DD-PBE0 on HSE06 geometries run on 4H-CSi, F–Ga complex (F_i–Ga_Si), 4H polytype, charge -1, spin 1/2, on the hexagonal site of Si, about C1 symmetry, nucleus: C with 3 Si at 1.85 to 1.87 Å and 1 Ga at 1.93 Å, 3.45 Å from the atom with the most spin (remark: this charge is never the stable one) finished: A_iso(¹³C) = 9.53 MHz, dipolar ¹³C hyperfine coupling constant T (A∥ = a_iso + 2T) = 5.20 MHz, net unpaired spin inside the atomic Voronoi polyhedron = 0.047 electrons
r2SCAN on HSE06 geometries run on C (space group Fd-3m), O–Al complex (O_C–Al_C), charge 0, spin 1/2, about Cs symmetry, nucleus: C with 4 C at 1.53 to 1.55 Å, 2.32 Å from the atom with the most spin, mean of 2 alike (remark: in a test radical the isotropic part was over 25% off the all-electron value) finished: A_iso(¹³C) = 45.9 MHz, dipolar ¹³C hyperfine coupling constant T (A∥ = a_iso + 2T) = 5.19 MHz